DFT results

- trigonal PbGe3C2 in #156: M06-SX (remark: doubtful) density of states within about 0.2 eV of the Fermi level 0.091 states/eV per atom
- cubic Ba2ZnSeO6 in #225: DFT (LDA) bulk modulus 140 GPa